1. In3PAsSb in Cm: PET-MAD-S 1.6 (machine-learned potential) elastic Debye temperature 229.4 K
2. ordered Ge0.75Si0.25 in P6_3mc, (10-10) slab, 3.4 Å thick hydrogen-passivated film: HSE06 electron affinity 2.81 eV
3. Hf4SeS3Te4 in P3m1, two-dimensional (2D) nanosheet, 2 monolayers: PBE+D3(BJ) cleavage energy 0.45 J/m2
4. L10 NiPd, (1 1 0) slab, 9.4 Å thick: r2SCAN (remark: doubtful: it includes the strain energy of another functional's geometry) surface energy 1.91 J/m2
5. BaLaAlO4 in I4mm: PBE calculated widest gap near the Fermi level 2.819 eV, calculated gap between filled and empty levels 2.819 eV
6. Ni, (1 1 0) slab, 6.1 Å thick: PBEsol surface energy 2.68 J/m2 [lab value: Ni (Fm-3m): mean surface energy 2.28 J/m²]
7. Ge5SiP6 in Cm: PET-OMat-S+D3(BJ) (machine-learned potential) volume 19.3 Å³/atom
8. ordered Ta1.5Nb0.5O5 in Pm, neutral O monovacancy (site 3 of 10), 28 atoms per supercell, pure elements as reference: PBEsol (remark: doubtful: it includes the strain energy of another functional's geometry) formation energy 5.81 eV
9. GaP in C2/m: LDA calculated band gap 0.68 eV [lab value: GaP (F-43m): band gap 2.25 eV (p-type)]
10. ThHfPd6 in P6_3/mmc: rSCAN (remark: doubtful: it includes the strain energy of another functional's geometry) formation energy -0.90 eV/atom
11. Ag2CO3 in P21/m, (001) surface, 9.8 Å film: PBEsol surface energy 0.34 J/m2
12. Ge4S2SeTe in Pm: LDA calculated widest gap near the Fermi level 0.815 eV, calculated gap between filled and empty levels 0.815 eV